Calculated properties

bare W(110), H2 adsorbed on a full inhibitor layer of benzenethiol (bound by PhSH → C6H5S* + ½ H2; 2.0 per nm²), 1.48 nm² cell, gas at 10 Pa by transition-state theory on r2SCAN+rVV10 (remark: this method missed its lab check on layers' densities and losses) -> lg θ_eq for molecular adsorption at 250 °C, with no reactions considered -7.4
bare Cu(111) surface, tetrakis(dimethylamido)hafnium adsorbed on a full inhibitor layer of butanoic acid (bound by nPrCOOH → C4H7O2* + ½ H2; 6.1 per nm²), less one molecule per cell,, A = 1.48 nm² per cell by optB88-vdW//r2SCAN+rVV10 (remark: not checked against measurements) -> molecular adsorption energy (negative if bound) -0.80 eV
amorphous HfO2 with 6.7 F per nm², reaction Mo(CO)6 → Mo(CO)5* + CO, 1.19 nm² cell, gas at 10 Pa by transition-state theory on r2SCAN+rVV10 (remark: this method missed its lab check on sticking probabilities; includes a rearrangement of the surface; one patch of a glass that a learned potential made; the slab has a lower form) -> Arrhenius activation energy for reaction from the adsorbed state (250 °C) 1.37 eV, base-10 logarithm of the Arrhenius A factor for reaction from the adsorbed precursor state in s⁻¹ at 250 °C 12.9, log10 of the surface reaction rate constant relative to the adsorbed state, k in s⁻¹, T = 250 °C -0.3
clean TiN(100), reaction 2 PC4H10O3* → PC4H10O2* + PC4H9O3* + HO* at a full inhibitor layer of butylphosphonic acid (bound by BuPO3H2 → PC4H10O3* + ½ H2; 5.6 per nm²), A = 1.78 nm² per cell by transition-state theory on rev-vdW-DF2//r2SCAN+rVV10 (remark: r2SCAN+rVV10 missed its lab check on layers' densities and losses; faster ways of decomposing weren't searched; other bonds change too; the product can fall back, so it assumes a further step that takes 1 s; the products may lie far above their lowest places; with estimated vibrations) -> log10 of the net rate per site in s⁻¹ at 150 °C, ignoring competing reactions -29.6, log10 of the net rate per site in s⁻¹ at 250 °C, ignoring competing reactions -24.0, log10 of the net rate per site in s⁻¹ at 350 °C, ignoring competing reactions -20.2, log10 of the net rate per site in s⁻¹ at 450 °C, ignoring competing reactions -17.4
amorphous MoO3 with 4.1 OH per nm² (a model of molybdenum's native oxide), reaction O-H* + HfCl4 → O-HfCl3* + HCl at a full inhibitor layer of pyridine (bound by pyridine → C5H4N* + H*; 2.0 per nm²), 1.46 nm² cell by rev-vdW-DF2//r2SCAN+rVV10 (remark: not checked against measurements; from a constrained structure, not a true saddle; its electronic state is in doubt; one patch of a glass that a learned potential made) -> transition-state energy referenced to the reactants at infinite separation -1.06 eV, reaction barrier from the adsorbed state 0.77 eV, TS energy on the inhibited surface relative to that on the uninhibited surface, each at its best site -0.57 eV
amorphous TiO2 with 4.1 OH per nm², carrying the product of O-H* + Mo(MeCp)(CO)2(NO) → O-Mo(CO)2(NO)* + MeCpH, H2 adsorbed, surface cell area 1.46 nm², p = 10 Pa by transition-state theory on HSE06-D3(BJ)//r2SCAN+rVV10 (remark: not checked against measurements; one patch of a glass that a learned potential made; with estimated vibrations) -> lg θ_eq for molecular adsorption at 250 °C, with no reactions considered -8.6
amorphous-like RuO2 layer on Ru(0001) with 3.8 surface OH per nm² (modelling Ru's native oxide), reaction O-H* + Ru(tmm)(CO)3 → O-Ru(CO)3(tmm·H)* (Ru(tmm)(CO)3 = tricarbonyl(trimethylenemethane)ruthenium) at a full inhibitor layer of acetylacetone (enol) (bound by Hacac + OH* → C5H7O2* + H2O; 2.5 per nm²), A = 1.57 nm² per cell by rev-vdW-DF2//r2SCAN+rVV10 (remark: not checked against measurements; its electronic state is in doubt; one patch of a glass that a learned potential made) -> transition-state energy referenced to the reactants at infinite separation 1.35 eV, reaction barrier from the adsorbed state 2.18 eV, TS energy on the inhibited surface relative to that on the uninhibited surface, each at its best site 1.25 eV, E(adsorbed products) − E(separated reactants) 0.54 eV
a-SiO2 in the dried state (surface concentration of free OH: 1.4/nm²) with Si sites that are strained and exposed, reaction Hf(MeCp)2Me(OMe) → Hf(MeCp)2(OMe)* + Me* (opening one of the surface's Si-O bonds; Hf(MeCp)2Me(OMe) = methoxo(methyl)bis(methylcyclopentadienyl)hafnium), surface cell area 1.45 nm², p = 10 Pa by transition-state theory on ωB97M-V//r2SCAN+rVV10 (remark: r2SCAN+rVV10 missed its lab check on sticking probabilities; a higher saddle may lie on the way; one patch of a glass that a learned potential made; the slab has a lower form) -> log10 of the net rate per site in s⁻¹ at 150 °C, ignoring competing reactions 2.2, log10 of the net rate per site in s⁻¹ at 250 °C, ignoring competing reactions 3.8, log10 of the net rate per site in s⁻¹ at 350 °C, ignoring competing reactions 4.0, log10 of the net rate per site in s⁻¹ at 450 °C, ignoring competing reactions 3.8
a-WO3 with 4.1 OH/nm² (W native oxide model), H2 adsorbed on a full inhibitor layer of 3-hexyne (bound by hexyne + H* → C6H11*; 2.7 per nm²), A = 1.46 nm² per cell by rev-vdW-DF2//r2SCAN+rVV10 (remark: r2SCAN+rVV10 missed its lab check on layers' densities and losses; one patch of a glass that a learned potential made) -> molecular adsorption energy (negative if bound) -0.04 eV
bare TaN(100) (cubic, distorted), reaction MoOCl4 → MoOCl3* + Cl*, A = 1.54 nm² per cell by rev-vdW-DF2//r2SCAN+rVV10 (remark: not checked against measurements; a structure isn't fully relaxed; its electronic state is in doubt; other bonds change too; the ideal slab's distortion is peculiar to this cell) -> ΔE_r for forming the adsorbed products from the non-interacting reactants, with the surface annealed -7.23 eV
bare Ru(0001) surface, bis(cyclopentadienyl)cobalt adsorbed on a full inhibitor layer of bis(dimethylamino)dimethylsilane (bound by SiMe2(NMe2)2 → SiC6H17N2* + ½ H2; 1.9 per nm²), A = 1.57 nm² per cell by transition-state theory on r2SCAN+rVV10 (remark: not checked against measurements; with estimated vibrations) -> Arrhenius E_des for intact molecular desorption at 250 °C 0.62 eV, lg(A/s⁻¹) for desorption of the undissociated molecule, T = 250 °C 16.5, 150 °C rate constant for desorption as the intact molecule, as log10(k/s⁻¹) 9.0, 250 °C rate constant for desorption as the intact molecule, as log10(k/s⁻¹) 10.5, 350 °C rate constant for desorption as the intact molecule, as log10(k/s⁻¹) 11.4
amorphous Al2O3 with 7.2×10¹⁴ OH/cm², reaction C7H18NO3Si* + H* → C7H19NO3Si at a full inhibitor layer of (3-aminopropyl)triethoxysilane (bound by APTES + H* → SiC7H18NO2* + C2H6O; 0.9 per nm²), A = 1.11 nm² per cell by rev-vdW-DF2//r2SCAN+rVV10 (remark: r2SCAN+rVV10 missed its lab check on layers' densities and losses; one patch of a glass that a learned potential made; the slab has a lower form) -> activation energy barrier 0.73 eV, greatest barrier out of a local minimum on the reaction path 0.83 eV, ΔE_r (products adsorbed on the surface) 0.57 eV, overall reaction energy to the desorbed, non-interacting products 2.38 eV, E_des of the gaseous product 1.81 eV